First-principles data

r2SCAN+rVV10 with HSE06 band edges predicts that La2O3(0001) with a Hf(0001) overlayer has a Schottky barrier to the conduction band of 1.00 eV.
r²SCAN gives a 1L-WS2 channel with an a-SiO0.8N0.8 dielectric (remark: a learned potential made the glass; this method failed its lab check) an insulator mass density ρ of 2.489 g/cm³ and a gate dielectric optical permittivity ε_opt of 2.884.